First-principles data

A nearest-neighbor C_O–Sn_Hf pair in monoclinic HfO2 in P2_1/c (charge -1, spin 1/2, on the O site with 4 Hf at a mean 2.20 Å, about C1 symmetry, nucleus: O with 3 Hf at 2.08 to 2.26 Å and 1 Sn at 2.34 Å, 2.71 Å from the atom with the most spin) was studied in HSE06 (remark: this charge is never the stable one), where its Np↑ − Np↓ in the atom's PAW sphere equals 0.018 electrons.